NaCl-type gallium telluride (+0.75% biaxial strain parallel to (001)) was studied in r2SCAN meta-GGA, where its min. optical phonon freq. at Γ (imag. as negative) equals 60.07 cm⁻¹.
tetragonal RbLi2F3 (I4/mmm) was studied in DFT (PBEsol) (remark: doubtful), where its hole effective mass (harmonic mean over directions) equals 2.205 m_e.
Measurements on Fe (bcc, Im-3m) at ambient pressure find a bulk modulus of 169.8 GPa. Within DFT-LDA, cubic iron (Fe) (Fm-3m) (at 5 GPa) (remark: doubtful) is found to have a K0 of 367 GPa.
tetragonal K2MgSiS4 (I-42m) was studied in r2SCAN meta-GGA (remark: without LO-TO splitting), where its top zone-centre optical mode equals 513 cm⁻¹.
tetragonal NbCo3Al2 (P4/mmm) (at 5 GPa) was studied in HSE06 hybrid DFT, where its min. optical phonon freq. at Γ (imag. as negative) equals 145.4 cm⁻¹.
Within PET-OMat-S (machine-learned potential), rhombohedral MgSe2 (R-3m) (+2.4% biaxial strain parallel to (0001)) is found to have a V/N of 26.4 Å3/atom.
Within SevenNet-0 (machine-learned potential), trigonal Hf6N2O (P-31m) is found to have a C44 of 38.09 GPa, a VRH Poisson's ratio of 0.376, a longitudinal acoustic velocity (polycrystalline average) of 4.294 km/s, an aggregate shear-wave velocity VS of 1.917 km/s and a θD from the mean sound velocity of 259.2 K.
Within HSE06 hybrid DFT, tetragonal La2RhNiB2N2 (P-4m2) is found to have a K0 of 169 GPa.
Within HSE06 hybrid DFT, cubic Rb2LiSbCl6 (Fm-3m) is found to have a formation enthalpy of -1.58 eV atom⁻¹.
Within WC, orthorhombic Ir2RhCu (Pmm2) (fixed Ir2RhPt cell) is found to have an electronic DOS in a window of about ±0.2 eV centered on the Fermi energy of 1.140 states/eV per atom and an avg. Fermi velocity vF of 3.176 10⁵ m/s.
Within r2SCAN meta-GGA, InAlPAs (Pmm2) is found to have a calculated direct band gap of 1.336 eV.
Si5C4Ge (I-4) was studied in r2SCAN meta-GGA, where its calculated direct band gap equals 1.361 eV.
Within optB88-vdW, rhombohedral Sr2Pd3In (R-3m) is found to have a V/N of 22.4 Å3/atom.
CsKIn2Pb2 (P4mm) (+3.38% shear strain between [100] and [001]) was studied in r2SCAN meta-GGA (remark: without LO-TO splitting), where its top zone-centre optical mode equals 127 cm⁻¹.
rhombohedral Ga3Al2N2Sb3 (R3m) was studied in r²SCAN-L, where its electronic DOS in a window of about ±0.2 eV centered on the Fermi energy equals 0.217 states/eV per atom.
VAl2F4 (I4/mmm) was studied in DFT (PBEsol) (remark: without LO-TO splitting), where its top zone-centre optical mode equals 593 cm⁻¹.